crystal; space group; method; isotropic aggregate V_S [km s⁻¹]; Debye temperature Θ_D from the average sound velocity [K]
AlB₂BaO₇Sc; R3, #146; DFT-PBE; 2.758; 363.6